First-principles data

formula & symmetry & theory & result \\
\hline
Ba$_{2}$GaO$_{6}$Ta & R$\bar{3}$m & r²SCAN & distance to the next valence band 0.05 eV \\
Ca2Au2InGa3 & Cm & r²SCAN & elastic constant (C44) 57.5 GPa; elastic constant (C55) 45.3 GPa; elastic constant (C66) 33.4 GPa; elastic constant (C15) -0.1 GPa; elastic constant (C25) 2.5 GPa; elastic constant (C35) 5.2 GPa \\
Ba5Ta2O9(O2) & C2/c & HSE & theoretical least direct gap 4.67 eV; theoretical band gap with spin-orbit coupling 4.63 eV; theoretical least direct gap with spin-orbit coupling 4.64 eV \\
Ag$_{6}$Br$_{12}$Tc & R$\bar{3}$ & r²SCAN+rVV10 & volume 26.6 Å³/atom \\
ordered CaIrGa$_{0.5}$Al$_{1.5}$ & Cm & r²SCAN & nearest neighbours (Ir–Al) 2.50 Å; nearest neighbours (Ir–Ga) 2.55 Å; nearest neighbours (Ca–Ir) 2.89 Å \\
KZnPd2F8 & P-1 & r²SCAN shifted to the HSE06 gap & refractive index at long wavelengths 2.51; electronic permittivity 6.30; refractive index at 589 nm 1.57; birefringence at long wavelengths 1.671; birefringence at 589 nm 0.837; onset of direct absorption at 1 per μm 0.65 eV \\
C$_{24}$H$_{22}$K$_{2}$O$_{12}$P$_{4}$ & P$\bar{1}$ & r²SCAN+rVV10 & bulk modulus 22 GPa \\
CsCl-type TlY & Pm$\bar{3}$m & r²SCAN & plasma frequency 4.35 eV; rms Fermi velocity 5.40 ×10⁵ m/s; resistivity times mean free path 18.7 ×10⁻¹⁶ Ω m² \\
Au$_{6}$Sn$_{2}$Zn & Cmmm & r²SCAN & colour CIELAB (L*) 90; colour CIELAB (a*) 0.00; colour CIELAB (b*) 2; colour CIELAB (C*) 2 \\
GaHf$_{3}$Ru$_{4}$ & R$\bar{3}$m & r²SCAN & volume 16.0 Å³/atom \\
C$_{16}$H$_{12}$Br$_{2}$CuN$_{8}$ & P$\bar{1}$ & HSE & theoretical least direct gap 2.99 eV \\
GaO$_{3}$Si & P$\bar{3}$1m & r²SCAN + spin-orbit coupling & valence spin splitting 0.00 meV; valence spin splitting coefficient α 0.00 eV Å; conduction spin splitting 0.00 meV; conduction spin splitting coefficient α 0.00 eV Å \\